Computed values

## rutile-type CaBr2
HSE06@PBE results
calculated band gap: 5.69 eV